First-principles data

Task: estimate the r2SCAN on HSE06 geometries result for Cu on Zr's site in monoclinic ZrO2 (space group P21/c) (charge -2, spin 1/2, about C1 symmetry, nucleus: Zr with 7 O at 2.01 to 2.31 Å, 3.6 Å from the atom with the most spin) (remark: hardly checked against measurements for such a metal; the isotropic part lacks core polarization; in a test radical the isotropic part was over 25% off the all-electron value).
Answer: ⁹¹Zr dipolar hyperfine term T (A∥ = a_iso + 2T) -0.86 MHz

Task: estimate the DD-PBE0 on HSE06 geometries result for a defect pair of an oxygen self-interstitial and hydrogen at an interstitial site (Oᵢ–Hᵢ) in monoclinic ordered Hf₀.₅Zr₀.₅O₂ (space group Pc) (polar orthorhombic phase, Hf and Zr in alternate (001) planes, charge 0, spin 1/2, about C1 symmetry, nucleus: Zr with 7 O at 2.10 to 2.24 Å, 3.6 Å from the atom with the most spin) (remark: this charge is never the stable one; the isotropic part lacks core polarization).
Answer: ⁹¹Zr dipolar hyperfine term T (A∥ = a_iso + 2T) -0.92 MHz

Task: estimate the DD-PBE0 on HSE06 geometries result for a silicon-site vacancy (V_Si) in tetragonal O₄SiZr (space group I4₁/amd) (charge -1, spin 1/2, about C1 symmetry, nucleus: Zr with 8 O at 1.98 to 2.39 Å, 3.21 Å from the atom with the most spin) (remark: the state is in doubt; the isotropic part lacks core polarization).
Answer: ⁹¹Zr dipolar hyperfine term T (A∥ = a_iso + 2T) 0.13 MHz